Computed values

- bare W(110), tricarbonyl(trimethylenemethane)ruthenium adsorbed on a full inhibitor layer of acetic acid (bound by AcOH → C2H3O2* + ½ H2; 7.4 per nm²), 1.48 nm² cell, gas at 10 Pa: transition-state theory on r2SCAN+rVV10 (remark: not checked against measurements; with estimated vibrations) log10 of the equilibrium fractional coverage by the intact molecule at 250 °C, ignoring reactions -10.7